First-principles data

PH3 adsorbed on the Mo(110)(2×1)-O surface with O in threefold hollows at 1/2 ML, molecularly adsorbed at 0.89 per nm² | vdW-DF2 | shortest bond from adsorbate P to surface Mo: 2.62 Å
PH3 adsorbed on tetragonal MoSi2(110) with mixed Mo/Si termination | rev-vdW-DF2 | shortest P–Mo bond length between adsorbate and surface: 2.46 Å | length of the P–H bond in the adsorbed state: 1.43 Å
PH2 adsorbate on Mo3Si(110), Si-terminated | rev-vdW-DF2 | shortest P–Mo bond length between adsorbate and surface: 2.51 Å | shortest P–Si bond length between adsorbate and surface: 2.71 Å | length of the P–H bond in the adsorbed state: 1.44 Å